crystal & system & functional & remark & result \\
\hline
the reaction 10 Ti(CH3)Cl3(g) + Si2Cl6(g) + 5 H2(g) → TiSi2(s) + 9 TiCl4(g) + 10 CH4(g) & - & optB88-vdW//rev-vdW-DF2 & this method missed its lab check, putting depositions too far uphill & electronic reaction energy -10.62 eV; reaction free energy with each gas at 1 bar (200 °C) -10.34 eV; reaction free energy with each gas at 1 bar (300 °C) -10.46 eV; reaction free energy with each gas at 1 bar (400 °C) -10.55 eV \\
(Sc, W) co-doped monoclinic HfO2 (P21/c) with 12.5% Sc and 6.25% W on the cation sites & zero stress, one Hf26Sc4W2O64 special quasirandom structure (SQS) & LDA & not checked against measurements & mean optical permittivity 5.19 \\
gas-phase oxidative addition Ru(cymene) + HBr → RuH(cymene)Br & cymene: p-cymene & ωB97M-V//ωB97X-D3(BJ) (ωB97X-V for some structures) & this method missed its lab check on activation energies; spin-contaminated & activation enthalpy at 298 K (from separated reactants, singlet path) -20.0 kJ/mol \\
gallium arsenide & Pt_{Ga} defect, defect charge +1, carrier-phonon scattering not included & PBEsol (partly with r²SCAN force constants) + T-matrix and Boltzmann transport & the same calculation in r2SCAN missed its lab check on dopants that give free carriers; the defect's scattering is probably a little low; rough, as its electronic state depends on the k-points; the force constants are rough; sensitive to a small gap between the defect's levels & threshold defect concentration (lowering the lattice thermal conductivity at 300 K by 10%) 2e+18 cm⁻³; threshold defect concentration (lowering the lattice thermal conductivity at 300 K by 50%) 4.2e+19 cm⁻³ \\
4H-silicon carbide & Sc_{Si}–F_{i} center, 4H polytype, charge -1, spin 1/2, on the quasi-cubic site of Si, about C1 symmetry, nucleus: Si with 4 C at 1.87 to 1.89 Å, 4.38 Å from the atom with the most spin & HSE06 & this charge is never the stable one; the isotropic part lacks core polarization & isotropic ²⁹Si hyperfine coupling a -17.2 MHz; axial ²⁹Si hyperfine coupling b (A∥ = a + 2b) -3.70 MHz \\
gaseous In(C5Me5) & name: (pentamethylcyclopentadienyl)indium & binary-encounter-Bethe (BEB) theory on G0W0 levels//ωB97X-D3(BJ) & not checked against measurements & total electron-impact ionization cross section at 50 eV 30.9 Å²; total electron-impact ionization cross section at 70 eV 32.2 Å²; total electron-impact ionization cross section at 100 eV 31.0 Å²; total electron-impact ionization cross section at 200 eV 24.4 Å²; total electron-impact ionization cross section at 500 eV 14.3 Å²; total electron-impact ionization cross section at 1000 eV 8.69 Å² \\
amorphous indium-gallium oxide (3:1 In:Ga) & In atom (with a share of the trapped electrons; neighbours O at 2.12, 2.18, 2.19, 2.22 and 2.29 Å; nearest metal In at 3.07 Å; 2.4 Å from the defect) at an O vacancy (charge 0; the missing O was bonded to 4 In; nearest metals In at 1.7 Å, In at 2.2 Å, In at 2.4 Å, In at 2.8 Å and In at 3.3 Å) & r2SCAN & such values missed their lab check, which had only other elements; a learned potential made the glass; it may ionize in a larger cell & quadrupole coupling C_Q of ¹¹⁵In 95 MHz; field-gradient asymmetry η 0.53 \\
the aqueous oxidation of the Ge-Ge bond of Ge(OGeH3)3-GeH3 (a cluster model of germanium under its native oxide) by peracetic acid & 3 further explicit waters, etchant at 1 mol/L, multistep oxidation & ωB97M-V/SMD//B3LYP-D4 & this method missed its lab check; a structure keeps a stray imaginary mode; the vibrations don't confirm a saddle & Gibbs energy of the first transition state relative to the separated reactants (Ge-O forms and 2 H transfers, 25 °C) 74.8 kJ/mol \\
gaseous phosphorus pentafluoride (PF5) & F atom (bonded to P; F-P 1.58 Å; one of 2 alike), isolated molecule & all-electron r²SCAN ΔSCF on r²SCAN+rVV10 geometries & - & core-level F 1s binding-energy shift (relative to F bonded to H in gaseous HF) -0.19 eV \\
gas-phase conversion of the N,N'-dimethylacetamidinate complex Rh(Me-amd)(CO)2 to RhH(Me-amd)(OH)(CO)2 by oxidative addition of H2O & Me-amd: N,N'-dimethylacetamidinate & ωB97X-D3(BJ) & a species has a lower, rearranged form & Hirshfeld charge on the Rh in the product 0.42 e \\
amorphous Ga-Zn oxide (Ga:Zn = 1:1) & Zn atom (bonded to 4 O at 1.90 to 2.01 Å), defect-free, quenched sample 3 & r2SCAN & such values missed their lab check; a learned potential made the glass & quadrupole coupling C_Q of ⁶⁷Zn 18.3 MHz; field-gradient asymmetry η 0.28 \\
reaction of Si(NH2)F2-NHSiH3 (Si3N4 cluster model) with two HF in water to break the Si–N bond & explicit solvation by 3 extra waters, 1 molar etchant in preassociated form, associative channel & DLPNO-CCSD(T)/CBS//B3LYP-D4 plus ωB97M-V/SMD solvation & this method missed its lab check; probably overstates the barrier, as another protonated group would leave first; rough, as its top isn't a saddle; ωB97M-V's Si-N barriers are far below those from measured etch rates & Gibbs energy barrier at 25 °C (largest rise from the reactants or any minimum reached first) 48.4 kJ/mol; log10 of the Eyring rate per bond in s⁻¹ (25 °C, 1 mol/L of preassociated etchant) 4.3 \\